First-principles data

Crystal & Symmetry & Case & Functional & Remark & Result \\
\hline
diopside (calcium magnesium metasilicate) & C2/c & - & r²SCAN & - & net spin moment 0.00 μB per atom \\
IrFeO$_4$ & I4$_1$md & (110) surface plane & r²SCAN & - & electron work function 6.39 eV \\
BiSb$_3$S$_6$ & P2$_1$/m & - & G0W0 with spin-orbit coupling & - & calculated bandgap energy 1.65 eV \\
Ca3Ag3Al8 & Immm & - & r²SCAN & - & ΔE$_f$ -0.29 eV/atom \\
ZrK$_4$Te$_4$ & P4$_2$/nmc & - & HSE & - & calculated bandgap energy 2.93 eV \\
Ba2LaRuO6 & C2/m & - & HSE & - & calculated min. direct gap 2.55 eV \\
RhMgSb & F$\bar{4}$3m & - & r²SCAN & - & elastic shear modulus 38 GPa; Young's modulus (Y) 101 GPa \\
Hf2Mn & Fd-3m & - & r²SCAN & - & mean atomic volume 19.1 Å^3/atom \\
SnTi$_2$CaO$_6$ & Amm2 & (011) surface plane & r²SCAN & may be polar & γ$_{surf}$ 1.08 J/m² \\
Hf4TiC5 & I4/m & (001) surface & r²SCAN & - & γ$_{surf}$ 1.82 J/m² \\
ZrV & Fd-3m & - & r²SCAN & - & elastic shear modulus 6 GPa; Young's modulus (Y) 18 GPa \\
SrZrSi2O7 & P21/c & (100) surface & r²SCAN & - & γ$_{surf}$ 0.96 J/m² \\